Calculated properties

compound	symmetry	system	experiment	functional	remark	result
InAs at +0.8% strain	-	-	-	golden rule with model ε(q) on k·p from HSE with spin-orbit coupling, exact exchange interpolated by composition	-	log10 of the direct electron Auger coefficient Cn -26.54 cm⁶/s; log10 of the direct hole Auger coefficient Cp -27.64 cm⁶/s
Ag3Te2	P4/nmm	-	-	r2SCAN	-	density 7.33 g/cm³; energy above competing phases 65 meV/atom; cohesive energy 2.66 eV/atom; states at Fermi level 0.43 per eV per atom
CdCs4O4Zn	P2_12_12	-	-	r2SCAN	-	calculated band gap 2.37 eV
GaAs with 5% GaP, doped with 10^16 cm⁻³ C, grown at 800 °C with anion share 0.2 and 10^−2 bar of hydrogen, annealed at 500 °C	-	-	-	our DFT code (r2SCAN)	an upper limit	log10 of the compensating charge per cm³ 12
CsCu8Sr	Cmcm	-	-	PBE	-	net moment 0.00 μB per atom
Cs2Pt3S4	Fmmm	hydrogen interstitial	-	the study of a defect (r2SCAN+rVV10, against HSE06's band edges)	-	defect's formation energy in mid-gap, under the growth that favours it 2.01 eV; formation energy of interstitial H⁺ at the valence-band top 0.71 eV
Ac2AsRhSi	P4/nmm	-	-	r2SCAN	-	volume 27.7 Å³ per atom
matlockite (lead fluorochloride)	P4/nmm	-	-	DD-r2SCANH with spin-orbit coupling	-	excess of the least direct gap over the band gap by DD-r2SCANH 0.08 eV
Si-face 3C-SiC(111) terminated with 2/3 ML CN and 1/3 ML Sb under −2.5% strain	-	-	-	VASP (PBE)	-	grafting energy 0.617 eV per site; ionisation potential 8.80 eV; electron affinity 7.64 eV
CuKTe3Zr	Cmcm	-	-	r2SCAN+rVV10	-	volume 28.9 Å³ per atom
CuAlTe2 (copper aluminum telluride)	Pmc2_1	-	CuAlTe2 (chalcopyrite, I-42d): band gap = 2.06 eV (300 K)	HSE06	-	calculated band gap 1.75 eV
MgZnCd2Se4 on GaInAs2 at +1.1% strain, cation first	-	-	-	PBEsol	-	size of the barrier's strain 0.0777 %